Computed values

We ran PBEsol on VGe2O6 [C2/c, #15] and found that its density of states N(E) averaged over approximately E_F ± 0.4 eV is 0.346 states/eV per atom, its spin polarization near E_F is 97.72 %, its Voigt–Reuss–Hill shear modulus is 39.95 GPa, its VRH-averaged elastic modulus E is 104.8 GPa, its largest atomic spin magnetic moment is 0.813 μB and its isotropic Poisson ratio (VRH) is 0.312. We ran DD-RSH-CAM on V_Se⁰ (site 2 of 2) in Zn8S4Se3Te [Pmm2, #25] (periodic cell with 32 atoms) and found that its computed largest spacing between adjacent energy levels near the Fermi level is 2.393 eV and its computed energy gap between occupied and unoccupied states is 2.393 eV. When V_Co⁰ in LaCoAs2 [I4/mmm, #139] (32 atoms per supercell, pure elements as reference) is calculated with HSE06 (remark: doubtful: it includes the strain energy of another functional's geometry), the defect formation enthalpy ΔH_f is -0.2 eV. When the Na6CdGe2(010) surface [C2/m, #12] (5.2 Å thin film) is calculated with r2SCAN, the average distance from each atom to its closest neighbor is 2.809 Å, the geometric slab thickness excluding atomic radii is 3.058 Å and the shortest nearest-neighbor distance is 2.564 Å. We ran rVV10 on a freestanding sheet of Hf3SnSe6Te2 [Cm, #8] (1 ML) and found that its ΔE_f is -0.8 eV atom⁻¹. When V_In⁰ (site 1 of 3) in YSc3In3N7 [Cm, #8] (periodic cell with 42 atoms) is calculated with HSE06, the computed largest spacing between adjacent energy levels near the Fermi level is 1.838 eV, the computed energy gap between occupied and unoccupied states is 0.250 eV, the total spin moment m_s of the cell is 3 μB and the largest atomic spin magnetic moment is 0.423 μB. We ran r²SCAN+SOC on bcc Mo and found that its density of states N(E) averaged over approximately E_F ± 0.4 eV is 0.580 states/eV per atom. We ran LDA on In_Mg⁰ in Mg2In3 [R-3m, #166] (in the indium-rich limit, using a cell of 35 atoms) (remark: doubtful: it includes the strain energy of another functional's geometry) and found that its defect formation enthalpy ΔH_f is 0.1 eV. We ran r2SCAN on C substituting for N in La2PtN2 [I4/mmm] (1 in 10) and found that its energy of substitution is 2.9 eV. When Au3SnBi2 [Fmmm, #69] is calculated with HSE06, the computed band gap is 0.0 eV. We ran HSE06 on the HfCrN(100) surface [P4/nmm, #129] (4.6 Å thin film) (remark: doubtful) and found that its computed band gap is 0.0 eV. When the (010) surface of Sc4SbBi3 [P2/c] (8.3 Å film) is calculated with LDA, the density of states N(E) averaged over approximately E_F ± 0.2 eV is 0.431 states/eV per atom.